formula	symmetry	case	theory	remark	result
polar orthorhombic (Pca21) Hf0.5Zr0.5O2 with Nb on 12.5% of the cation sites and compensating vacancies on 3.12% of the cation sites	-	stress-free, one quasi-random Zr14Hf13Nb4O64 cell, uniform polarization reversal through the tetragonal structure	r2SCAN+rVV10	this method missed its lab check; the tetragonal structure is no minimum here, so the path may pass by others; real films switch at far lower fields	intrinsic E$_{c}$ from the steepest slope of the path (forward) 12.0 MV/cm; backward intrinsic coercive field (maximum-slope estimate from the switching path) 9.7 MV/cm
H$_{2}$S adsorbed on AlN(10$\bar{1}$0), with one F on each top Al and one H on each top N	-	not dissociated, surface concentration 1.08E14 cm-2	ωB97M-V//r2SCAN+rVV10	not checked against measurements	adsorption energy, negative when adsorption is favourable -0.47 eV
4H-SiC	P63mc	interstitial Na, 4H polytype, charge +1, no free-carrier scattering, averaged over directions	r2SCAN + T-matrix and Boltzmann transport	this method missed its lab check on dopants that give free carriers; the defect's scattering is probably a little low	lattice thermal conductivity κ$_{L}$ (300 K, 1e17 defects/cm³) 428 W m⁻¹ K⁻¹; k$_{L}$ (300 K, defect conc. 1e18 cm⁻³) 425 W m⁻¹ K⁻¹; phonon contribution to the thermal conductivity at 300 K with 1 × 10¹⁹ defects per cm³ 399 W m⁻¹ K⁻¹; lattice thermal conductivity at 300 K for a defect concentration of 1 × 10²⁰ cm⁻³ 293 W m⁻¹ K⁻¹; 300 K lattice thermal conductivity at a defect density of 1E21 cm-3 146 W m⁻¹ K⁻¹
In-Ga-Zn oxide (amorphous, 5:1:3 metal atomic ratio)	-	O atom (bonded to 3 In and 1 Zn; 3.20 Å from the defect) at interstitial H (charge -1; as a hydroxyl; nearest metals Zn at 2.6 Å, In at 2.6 Å, Zn at 3.0 Å, In at 3.0 Å and In at 3.2 Å)	HSE06 on r2SCAN geometries	such values missed their lab check; a learned potential made the glass; it may ionize in a larger cell; metals trap two of the electrons, and in HSE06 such forms are almost never as stable as charge +1; includes a lasting rearrangement of the glass	¹⁷O quadrupolar coupling constant C_Q -2.35 MHz